{"formula": "XeF2 on the clean Ti-terminated TiN(111) surface", "case": "coverage 1.08 per nm², reacted: split into Xe (on Ti) and 2 × F (on Ti), 2 Xe-F bonds opened", "xc": "r2SCAN+rVV10", "remark": "the slab's magnetism is unchecked; the slab's magnetism is probably much exaggerated", "shortest bond from adsorbate Xe to surface Ti [Å]": 3.21, "shortest bond from adsorbate F to surface Ti [Å]": 2.13}